Calculations on a K_Ba center in Zr₃Ba₄O₁₀ (#139) (4e site, x = 0, y = 0, z = 0.3, in the growth limit that most favours the defect) with r2SCAN with HSE06 band edges yield a formation energy with Fermi level in mid gap of -0.44 eV.